Relaxed structures from a DFT study of an adlayer of iPr-amd on Al-terminated Ni2Al3(10-11)

They can include metastable forms and reference structures, such as a clean host or a free molecule. Learned potentials proposed many of the starting structures, and made any amorphous part.

A slab (Al96C32H68N8Ni48), relaxed in rev-vdW-DF2 with the first 80 atoms held:
252
Lattice="14.4624 0 0 -5.5086 13.3723 0 0 0 30" pbc="T T F"
Al 3.022 0.398 6
Al 11.372 2.069 6
Al 5.26 3.741 6
Al -0.852 5.412 6
Al 7.498 7.084 6
Al 1.386 8.755 6
Al 9.737 10.427 6
Al 3.625 12.099 6
Al 5.679 1.039 6.107
Al 8.526 1.554 6.054
Al -0.432 2.711 6.107
Al 2.414 3.226 6.054
Al 7.918 4.382 6.107
Al 10.764 4.897 6.054
Al 1.806 6.054 6.107
Al 4.652 6.569 6.054
Al 10.156 7.725 6.107
Al -1.46 8.24 6.054
Al 4.044 9.397 6.107
Al 6.891 9.912 6.054
Al -2.068 11.068 6.107
Al 0.779 11.583 6.054
Al 6.283 12.74 6.107
Al -5.333 13.255 6.054
Ni 1.365 1.507 7.418
Ni 9.716 3.178 7.418
Ni 3.604 4.85 7.418
Ni -2.508 6.521 7.418
Ni 5.842 8.193 7.418
Ni -0.27 9.864 7.418
Ni 8.081 11.536 7.418
Ni 1.969 13.207 7.418
Ni 10.133 0.478 7.528
Ni 4.022 2.149 7.528
Ni 12.372 3.821 7.528
Ni 6.26 5.492 7.528
Ni 0.148 7.164 7.528
Ni 8.498 8.835 7.528
Ni 2.386 10.507 7.528
Ni -3.725 12.178 7.528
Al 5.819 0.945 8.839
Al -0.292 2.617 8.839
Al 8.058 4.288 8.839
Al 1.946 5.96 8.839
Al 10.296 7.631 8.839
Al 4.184 9.303 8.839
Al -1.928 10.974 8.839
Al 6.423 12.646 8.839
Al 2.973 0.43 8.892
Al 8.477 1.587 8.946
Al 11.324 2.102 8.892
Al 2.365 3.258 8.946
Al 5.212 3.773 8.892
Al 10.716 4.929 8.946
Al -0.9 5.445 8.892
Al 4.604 6.601 8.946
Al 7.45 7.116 8.892
Al -1.508 8.273 8.946
Al 1.338 8.788 8.892
Al 6.843 9.944 8.946
Al 9.689 10.459 8.892
Al 0.73 11.616 8.946
Al 3.577 12.131 8.892
Al -5.381 13.287 8.946
Ni 10.275 0.383 10.257
Ni 4.163 2.054 10.257
Ni 12.514 3.726 10.257
Ni 6.402 5.397 10.257
Ni 0.29 7.069 10.257
Ni 8.64 8.74 10.257
Ni 2.529 10.412 10.257
Ni -3.583 12.083 10.257
Ni 12.932 1.025 10.366
Ni 6.82 2.696 10.366
Ni 0.708 4.368 10.366
Ni 9.058 6.04 10.366
Ni 2.946 7.711 10.366
Ni -3.166 9.383 10.366
Ni 5.185 11.054 10.366
Ni -0.927 12.726 10.366
Al 10.834 4.852 11.647
Al 0.848 11.539 11.647
Al 2.907 0.47 11.709
Al 5.772 0.974 11.746
Al 8.619 1.495 11.696
Al 11.27 2.137 11.733
Al 2.496 3.169 11.688
Al 5.155 3.812 11.724
Al 8.015 4.319 11.741
Al -0.953 5.482 11.742
Al 1.912 5.991 11.736
Al 4.718 6.523 11.654
Al 7.384 7.157 11.709
Al 10.249 7.66 11.746
Al -1.366 8.181 11.696
Al 1.285 8.823 11.733
Al 6.973 9.855 11.688
Al 9.632 10.498 11.724
Al -1.97 11.005 11.741
Al 3.524 12.169 11.742
Al 6.389 12.677 11.736
Al -5.267 13.209 11.654
Al -0.351 2.652 11.755
Al 4.126 9.338 11.755
Ni 7.004 2.594 13.194
Ni 0.859 4.247 13.203
Ni 9.228 5.895 13.23
Ni -2.981 9.28 13.194
Ni 5.336 10.933 13.203
Ni -0.758 12.582 13.23
Ni 13.149 0.929 13.262
Ni 1.273 1.594 13.257
Ni 9.611 3.218 13.263
Ni 3.497 4.877 13.274
Ni -2.572 6.628 13.301
Ni 3.164 7.615 13.262
Ni 5.75 8.28 13.257
Ni -0.374 9.904 13.263
Ni 7.974 11.563 13.274
Ni 1.905 13.314 13.301
Al 3.062 0.471 14.333
Al 7.539 7.157 14.333
Al 11.353 2.034 14.375
Al 5.226 3.677 14.36
Al 11.082 4.696 14.376
Al -0.801 5.498 14.389
Al 4.981 6.346 14.398
Al 1.367 8.72 14.376
Al 9.703 10.363 14.359
Al 1.097 11.382 14.376
Al 3.676 12.184 14.389
Al -5.005 13.033 14.398
Al 5.64 1.064 14.502
Al 1.779 6.089 14.473
Al 10.117 7.75 14.502
Al 6.256 12.775 14.473
Al 7.902 4.364 14.611
Al -2.083 11.05 14.611
Al 8.629 1.533 14.732
Al -0.397 2.73 14.691
Al 2.499 3.137 14.657
Al -1.356 8.219 14.732
Al 4.08 9.416 14.691
Al 6.976 9.823 14.657
H 7.669 6.163 16.416
H -2.317 12.848 16.417
H 4.224 3.583 16.522
H 8.701 10.268 16.521
N 2.213 3.284 16.598
N 8.117 4.185 16.56
N 6.69 9.97 16.598
N -1.869 10.871 16.56
N 8.465 1.872 16.697
N -0.067 2.746 16.669
N -1.52 8.558 16.697
N 4.41 9.432 16.669
H 12.596 1.785 16.767
H -1.723 6.532 16.83
H 2.611 8.471 16.767
H 2.755 13.218 16.83
H 12.16 4.232 16.968
H 2.174 10.918 16.968
H 10.675 0.342 17.068
H 4.168 5.746 17.082
H 0.689 7.027 17.067
H 8.649 12.431 17.082
H 5.095 0.333 17.177
C 8.015 5.499 17.236
H 9.573 7.019 17.177
C -1.971 12.184 17.237
C 1.066 3.137 17.276
C 8.389 3.082 17.273
C 3.448 3.697 17.306
C -1.595 9.768 17.273
C 5.543 9.823 17.276
C 7.926 10.383 17.305
H 10.187 5.386 17.431
H 0.202 12.072 17.43
C 8.576 0.643 17.532
C 13.194 2.392 17.476
H 2.466 5.64 17.522
C -1.41 7.329 17.532
C 3.209 9.078 17.477
H 6.945 12.327 17.518
C 3.448 5.181 17.698
C 9.365 6.065 17.692
C 7.926 11.867 17.696
C -0.621 12.751 17.691
C 12.313 3.586 17.846
C 2.328 10.273 17.846
C 10.008 0.303 17.943
C 0.023 6.988 17.942
H 6.045 4.995 17.992
H -3.938 11.679 17.996
H 3.675 1.719 18.183
H 11.328 3.225 18.182
H 8.152 8.405 18.184
H 1.344 9.912 18.182
C 6.897 5.624 18.279
H 6.545 6.669 18.303
C -3.088 12.309 18.281
H -3.44 13.353 18.305
C 3.932 2.758 18.422
H 0.053 5.966 18.35
C 8.409 9.445 18.421
H 4.53 12.654 18.352
H 5.03 2.823 18.486
H 9.508 9.508 18.485
H -0.153 0.85 18.562
H 6.697 1.096 18.567
H 4.324 7.536 18.562
H 11.174 7.783 18.567
C 7.626 0.538 18.738
H 10.396 0.981 18.718
C 13.429 1.49 18.7
H -1.722 4.192 18.659
C -2.36 7.224 18.738
H 0.41 7.665 18.718
C 3.445 8.177 18.701
H 2.756 10.879 18.659
H 12.558 0.838 18.837
C 8.625 3.231 18.765
C 1.061 3.448 18.762
H 3.722 5.332 18.753
H 9.398 6.257 18.775
H 2.573 7.525 18.838
C -1.359 9.916 18.765
C 5.539 10.135 18.762
H 8.197 12.018 18.753
H -0.587 12.943 18.775
H 11.837 6.17 18.891
H 1.852 12.857 18.891
H 1.774 4.241 18.996
H 9.08 4.196 18.993
H -0.903 10.882 18.992
H 6.251 10.929 18.995
H 9.294 2.457 19.141
H 0.077 3.782 19.092
H -0.69 9.142 19.14
H 4.555 10.47 19.092
H 7.682 3.163 19.325
H 7.209 5.357 19.298
H -2.301 9.849 19.326
H -2.774 12.043 19.3
H 1.335 2.566 19.356
H 3.53 3.003 19.414
H 5.813 9.253 19.357
H 8.008 9.691 19.414
H 13.553 2.055 19.633
H 3.57 8.742 19.633
H 8.078 0.892 19.673
H -1.907 7.578 19.673

A slab (Al96C32H68N8Ni48), relaxed in rev-vdW-DF2 with the first 80 atoms held:
252
Lattice="14.4624 0 0 -5.5086 13.3723 0 0 0 30" pbc="T T F"
Al 3.022 0.398 6
Al 11.372 2.069 6
Al 5.26 3.741 6
Al -0.852 5.412 6
Al 7.498 7.084 6
Al 1.386 8.755 6
Al 9.737 10.427 6
Al 3.625 12.099 6
Al 5.679 1.039 6.107
Al 8.526 1.554 6.054
Al -0.432 2.711 6.107
Al 2.414 3.226 6.054
Al 7.918 4.382 6.107
Al 10.764 4.897 6.054
Al 1.806 6.054 6.107
Al 4.652 6.569 6.054
Al 10.156 7.725 6.107
Al -1.46 8.24 6.054
Al 4.044 9.397 6.107
Al 6.891 9.912 6.054
Al -2.068 11.068 6.107
Al 0.779 11.583 6.054
Al 6.283 12.74 6.107
Al -5.333 13.255 6.054
Ni 1.365 1.507 7.418
Ni 9.716 3.178 7.418
Ni 3.604 4.85 7.418
Ni -2.508 6.521 7.418
Ni 5.842 8.193 7.418
Ni -0.27 9.864 7.418
Ni 8.081 11.536 7.418
Ni 1.969 13.207 7.418
Ni 10.133 0.478 7.528
Ni 4.022 2.149 7.528
Ni 12.372 3.821 7.528
Ni 6.26 5.492 7.528
Ni 0.148 7.164 7.528
Ni 8.498 8.835 7.528
Ni 2.386 10.507 7.528
Ni -3.725 12.178 7.528
Al 5.819 0.945 8.839
Al -0.292 2.617 8.839
Al 8.058 4.288 8.839
Al 1.946 5.96 8.839
Al 10.296 7.631 8.839
Al 4.184 9.303 8.839
Al -1.928 10.974 8.839
Al 6.423 12.646 8.839
Al 2.973 0.43 8.892
Al 8.477 1.587 8.946
Al 11.324 2.102 8.892
Al 2.365 3.258 8.946
Al 5.212 3.773 8.892
Al 10.716 4.929 8.946
Al -0.9 5.445 8.892
Al 4.604 6.601 8.946
Al 7.45 7.116 8.892
Al -1.508 8.273 8.946
Al 1.338 8.788 8.892
Al 6.843 9.944 8.946
Al 9.689 10.459 8.892
Al 0.73 11.616 8.946
Al 3.577 12.131 8.892
Al -5.381 13.287 8.946
Ni 10.275 0.383 10.257
Ni 4.163 2.054 10.257
Ni 12.514 3.726 10.257
Ni 6.402 5.397 10.257
Ni 0.29 7.069 10.257
Ni 8.64 8.74 10.257
Ni 2.529 10.412 10.257
Ni -3.583 12.083 10.257
Ni 12.932 1.025 10.366
Ni 6.82 2.696 10.366
Ni 0.708 4.368 10.366
Ni 9.058 6.04 10.366
Ni 2.946 7.711 10.366
Ni -3.166 9.383 10.366
Ni 5.185 11.054 10.366
Ni -0.927 12.726 10.366
Al 8.594 1.506 11.649
Al 4.723 6.523 11.648
Al -1.391 8.192 11.649
Al -5.263 13.209 11.649
Al 2.916 0.472 11.724
Al 5.78 0.972 11.743
Al 11.27 2.139 11.729
Al -0.332 2.642 11.743
Al 2.504 3.177 11.685
Al 5.157 3.809 11.728
Al 10.844 4.832 11.685
Al -0.961 5.481 11.725
Al 7.393 7.159 11.724
Al 10.257 7.658 11.743
Al 1.285 8.825 11.729
Al 4.145 9.329 11.743
Al 6.981 9.863 11.685
Al 9.634 10.495 11.729
Al 0.858 11.518 11.685
Al 3.516 12.168 11.724
Al 8 4.322 11.756
Al 1.893 6 11.756
Al -1.985 11.008 11.756
Al 6.369 12.687 11.756
Ni 13.104 0.877 13.239
Ni 7.022 2.593 13.239
Ni 0.898 4.276 13.206
Ni 9.216 5.898 13.206
Ni 3.119 7.563 13.239
Ni -2.964 9.279 13.239
Ni 5.375 10.962 13.206
Ni -0.77 12.584 13.206
Ni 1.304 1.609 13.288
Ni 9.628 3.246 13.253
Ni 3.507 4.905 13.253
Ni -2.627 6.538 13.288
Ni 5.781 8.296 13.288
Ni -0.358 9.932 13.253
Ni 7.984 11.591 13.253
Ni 1.85 13.224 13.288
Al 3.058 0.427 14.357
Al 8.813 1.345 14.39
Al 11.39 2.079 14.372
Al 5.257 3.719 14.371
Al -0.866 5.367 14.358
Al 4.955 6.382 14.39
Al 7.534 7.113 14.357
Al -1.172 8.031 14.391
Al 1.404 8.765 14.372
Al 9.734 10.405 14.372
Al 3.611 12.054 14.357
Al -5.03 13.068 14.39
Al 5.628 1.079 14.492
Al -0.49 2.742 14.492
Al 10.105 7.765 14.492
Al 3.987 9.428 14.491
Al 2.562 3.188 14.649
Al 7.039 9.874 14.65
Al 0.869 11.46 14.65
Al 7.961 4.36 14.696
Al 10.854 4.774 14.65
Al 1.843 6.02 14.697
Al -2.024 11.046 14.696
Al 6.32 12.707 14.697
H 2.653 1.419 16.478
H -1.939 5.356 16.482
H 7.133 8.107 16.479
H 2.54 12.041 16.481
N 2.343 3.434 16.586
N 10.54 4.881 16.588
N 6.819 10.121 16.587
N 0.557 11.566 16.587
N 8.275 4.288 16.675
N 2.028 5.754 16.677
N -1.708 10.974 16.676
N 6.506 12.441 16.677
H 12.267 1.096 16.76
H 6.498 3.282 16.756
H 2.278 7.781 16.76
H -3.487 9.97 16.758
H 9.836 0.648 16.916
H 5.987 5.701 16.915
H -0.152 7.329 16.917
H -3.995 12.389 16.916
H 7.722 0.746 17.16
H 0.61 0.93 17.162
H -2.267 7.434 17.158
H 5.089 7.616 17.16
C 2.411 2.135 17.291
C 2.107 4.557 17.283
C 9.411 4.672 17.282
C 11.767 5.31 17.294
C 6.888 8.822 17.292
C 6.583 11.244 17.283
C -0.572 11.357 17.283
C 1.784 11.995 17.293
C 11.905 0.327 17.474
C 7.07 3.909 17.471
C 1.918 7.012 17.474
C -2.914 10.596 17.472
H 4.517 2.264 17.688
H 12.442 3.312 17.697
H 8.994 8.956 17.692
H 2.46 9.996 17.693
C 7.191 0.054 17.832
C 10.466 0.708 17.814
C 1.048 1.686 17.831
C 6.169 5.093 17.812
C 11.666 6.742 17.832
C 0.479 7.39 17.815
C 5.526 8.371 17.831
C -3.814 11.782 17.813
H 6.153 0.405 17.865
H 0.329 2.513 17.861
H 10.627 7.092 17.866
H 4.806 9.198 17.862
H 10.436 1.747 18.184
C 3.604 1.981 18.235
C 12.359 4.265 18.241
H 5.196 4.724 18.178
H 0.447 8.429 18.185
C 8.081 8.67 18.237
C 2.377 10.949 18.238
H 9.676 11.414 18.18
H 3.702 0.921 18.519
H -1.086 4.576 18.526
H 8.18 7.611 18.521
H 3.395 11.26 18.523
H 10.035 0.059 18.591
H 8.135 2.37 18.627
H 6.602 5.737 18.593
H 3.747 6.615 18.629
H 0.049 6.741 18.593
H -1.851 9.056 18.628
H -3.379 12.425 18.593
H 8.224 13.3 18.631
C 12.789 0.477 18.724
C 7.267 3.033 18.72
C 2.803 7.163 18.723
C -2.717 9.72 18.721
H 7.629 0.156 18.837
H 1.12 1.247 18.838
H 6.376 2.406 18.848
C 1.906 4.468 18.786
C 9.414 4.894 18.785
H -2.358 6.845 18.836
H 5.598 7.93 18.836
H -3.61 9.094 18.849
C 6.38 11.155 18.786
C -0.568 11.578 18.786
H 13.029 1.54 18.853
H 3.042 8.227 18.851
H 1.573 3.48 19.098
H 1.153 5.189 19.116
H 8.46 5.314 19.113
H 10.2 5.579 19.098
H 6.046 10.167 19.097
H 5.628 11.877 19.115
H -1.521 11.998 19.114
H 0.219 12.261 19.098
H 3.544 2.572 19.158
H 11.787 4.1 19.164
H 8.018 9.261 19.161
H 1.806 10.782 19.161
H 9.567 3.95 19.325
H 2.838 4.686 19.323
H -0.415 10.633 19.324
H 7.311 11.373 19.325
H 12.285 0.155 19.644
H 7.373 3.621 19.641
H 2.3 6.841 19.643
H -2.611 10.308 19.642

A slab (Al96C32H68N8Ni48), relaxed in rev-vdW-DF2 with the first 80 atoms held:
252
Lattice="14.4624 0 0 -5.5086 13.3723 0 0 0 30" pbc="T T F"
Al 3.022 0.398 6
Al 11.372 2.069 6
Al 5.26 3.741 6
Al -0.852 5.412 6
Al 7.498 7.084 6
Al 1.386 8.755 6
Al 9.737 10.427 6
Al 3.625 12.099 6
Al 5.679 1.039 6.107
Al 8.526 1.554 6.054
Al -0.432 2.711 6.107
Al 2.414 3.226 6.054
Al 7.918 4.382 6.107
Al 10.764 4.897 6.054
Al 1.806 6.054 6.107
Al 4.652 6.569 6.054
Al 10.156 7.725 6.107
Al -1.46 8.24 6.054
Al 4.044 9.397 6.107
Al 6.891 9.912 6.054
Al -2.068 11.068 6.107
Al 0.779 11.583 6.054
Al 6.283 12.74 6.107
Al -5.333 13.255 6.054
Ni 1.365 1.507 7.418
Ni 9.716 3.178 7.418
Ni 3.604 4.85 7.418
Ni -2.508 6.521 7.418
Ni 5.842 8.193 7.418
Ni -0.27 9.864 7.418
Ni 8.081 11.536 7.418
Ni 1.969 13.207 7.418
Ni 10.133 0.478 7.528
Ni 4.022 2.149 7.528
Ni 12.372 3.821 7.528
Ni 6.26 5.492 7.528
Ni 0.148 7.164 7.528
Ni 8.498 8.835 7.528
Ni 2.386 10.507 7.528
Ni -3.725 12.178 7.528
Al 5.819 0.945 8.839
Al -0.292 2.617 8.839
Al 8.058 4.288 8.839
Al 1.946 5.96 8.839
Al 10.296 7.631 8.839
Al 4.184 9.303 8.839
Al -1.928 10.974 8.839
Al 6.423 12.646 8.839
Al 2.973 0.43 8.892
Al 8.477 1.587 8.946
Al 11.324 2.102 8.892
Al 2.365 3.258 8.946
Al 5.212 3.773 8.892
Al 10.716 4.929 8.946
Al -0.9 5.445 8.892
Al 4.604 6.601 8.946
Al 7.45 7.116 8.892
Al -1.508 8.273 8.946
Al 1.338 8.788 8.892
Al 6.843 9.944 8.946
Al 9.689 10.459 8.892
Al 0.73 11.616 8.946
Al 3.577 12.131 8.892
Al -5.381 13.287 8.946
Ni 10.275 0.383 10.257
Ni 4.163 2.054 10.257
Ni 12.514 3.726 10.257
Ni 6.402 5.397 10.257
Ni 0.29 7.069 10.257
Ni 8.64 8.74 10.257
Ni 2.529 10.412 10.257
Ni -3.583 12.083 10.257
Ni 12.932 1.025 10.366
Ni 6.82 2.696 10.366
Ni 0.708 4.368 10.366
Ni 9.058 6.04 10.366
Ni 2.946 7.711 10.366
Ni -3.166 9.383 10.366
Ni 5.185 11.054 10.366
Ni -0.927 12.726 10.366
Al 8.595 1.508 11.647
Al -1.39 8.194 11.647
Al 2.916 0.468 11.723
Al 5.777 0.975 11.742
Al 11.271 2.139 11.741
Al -0.325 2.647 11.735
Al 2.481 3.179 11.654
Al 5.146 3.813 11.71
Al 8.011 4.316 11.745
Al 10.858 4.837 11.695
Al -0.954 5.479 11.732
Al 4.734 6.511 11.687
Al 7.393 7.154 11.723
Al 10.254 7.661 11.742
Al 1.285 8.825 11.741
Al 4.151 9.333 11.735
Al 6.958 9.865 11.654
Al 9.624 10.499 11.71
Al -1.974 11.002 11.745
Al 0.872 11.523 11.695
Al 3.523 12.165 11.733
Al -5.251 13.197 11.687
Al 1.888 5.995 11.755
Al 6.365 12.681 11.755
Ni 13.085 0.901 13.202
Ni 6.989 2.55 13.231
Ni 9.244 5.934 13.195
Ni 3.099 7.587 13.203
Ni -2.996 9.236 13.231
Ni -0.742 12.621 13.194
Ni 1.259 1.533 13.274
Ni 9.651 3.283 13.3
Ni 0.926 4.271 13.262
Ni 3.513 4.935 13.256
Ni -2.611 6.559 13.263
Ni 5.736 8.219 13.274
Ni -0.334 9.969 13.3
Ni 5.402 10.957 13.261
Ni 7.99 11.621 13.256
Ni 1.865 13.245 13.263
Al 5.298 3.807 14.335
Al 9.775 10.493 14.336
Al 2.991 0.336 14.358
Al 8.842 1.353 14.377
Al 11.422 2.149 14.387
Al 2.739 3.004 14.4
Al -0.868 5.378 14.375
Al 7.469 7.022 14.358
Al -1.143 8.039 14.378
Al 1.436 8.835 14.387
Al 7.216 9.69 14.4
Al 3.609 12.064 14.375
Al -0.461 2.745 14.472
Al 7.877 4.407 14.501
Al 4.016 9.431 14.472
Al -2.109 11.093 14.501
Al 5.667 1.015 14.614
Al 10.145 7.701 14.615
Al 10.872 4.87 14.729
Al 1.846 6.069 14.691
Al 4.742 6.475 14.654
Al 0.886 11.556 14.729
Al 6.323 12.755 14.69
Al -5.244 13.162 14.653
H 5.431 2.807 16.428
H 9.905 9.492 16.431
H 1.993 0.226 16.514
H 6.471 6.908 16.515
N 5.883 0.829 16.563
N 4.46 6.617 16.595
N 10.361 7.514 16.564
N 8.936 13.304 16.594
N 10.713 5.202 16.694
N 2.18 6.08 16.668
N 0.727 11.889 16.694
N 6.656 12.766 16.667
H 10.513 3.175 16.822
H 0.384 5.113 16.767
H 0.529 9.862 16.822
H 4.86 11.8 16.765
H 9.927 0.873 16.973
H -0.058 7.559 16.973
H 1.959 2.382 17.096
H 12.928 3.678 17.061
H 6.446 9.063 17.1
H 2.942 10.367 17.061
C 5.784 2.141 17.244
H 7.352 3.651 17.165
C 10.26 8.826 17.246
H -2.636 10.338 17.165
C 1.219 0.338 17.301
C 10.638 6.41 17.274
C 3.314 6.47 17.274
C 5.698 7.022 17.302
C 0.651 13.098 17.273
C 7.79 13.155 17.274
H 7.956 2.018 17.439
H -2.029 8.705 17.436
H 0.25 2.287 17.511
C 10.827 3.97 17.526
C 0.981 5.721 17.476
H 4.733 8.975 17.503
C 0.841 10.658 17.526
C 5.457 12.406 17.475
C 1.225 1.821 17.699
C 7.138 2.705 17.691
C 5.706 8.505 17.699
C -2.848 9.391 17.691
C 10.083 0.226 17.85
C 0.097 6.912 17.85
C 12.26 3.628 17.934
C 2.274 10.317 17.935
H 3.826 1.624 18.023
H 8.306 8.304 18.032
H 5.921 5.04 18.167
H -0.886 6.548 18.186
H -4.065 11.727 18.165
H 3.591 13.234 18.187
C 4.674 2.262 18.297
H 12.291 2.601 18.329
H 4.313 3.304 18.319
C 9.154 8.944 18.303
H 2.307 9.292 18.333
H 8.792 9.985 18.327
C 6.18 6.077 18.412
C -3.805 12.764 18.409
H 7.279 6.138 18.476
H -2.706 12.825 18.471
H 2.1 4.177 18.555
H 8.95 4.421 18.564
H 6.575 10.861 18.553
H -1.037 11.107 18.563
H 10.511 0.83 18.663
C 9.878 3.862 18.732
H 12.645 4.296 18.718
C 1.221 4.817 18.698
H 0.525 7.517 18.664
C -0.108 10.549 18.732
H 2.659 10.988 18.718
C 5.696 11.501 18.696
C 13.297 0.09 18.761
H 1.485 1.965 18.759
H 7.172 2.909 18.772
H 0.35 4.165 18.836
C 10.881 6.554 18.765
C 3.312 6.78 18.76
H 5.958 8.65 18.76
H -2.811 9.594 18.772
H 4.825 10.849 18.833
C 0.891 13.242 18.765
H 9.613 2.808 18.883
H -0.373 9.495 18.883
H 6.856 0.834 18.994
H 14.01 0.882 18.995
H 11.338 7.518 18.994
H 4.025 7.574 18.992
H 12.314 0.424 19.094
H 11.551 5.777 19.134
H 2.328 7.114 19.092
H 1.56 12.466 19.136
H 4.999 2.003 19.314
H 9.941 6.485 19.33
H 9.483 8.685 19.319
H -0.05 13.174 19.328
H 3.587 5.899 19.354
H 5.78 6.317 19.406
H 8.063 12.578 19.352
H -4.204 13.004 19.404
H 1.349 5.381 19.631
H 5.823 12.063 19.63
H 10.332 4.213 19.668
H 0.344 10.9 19.668
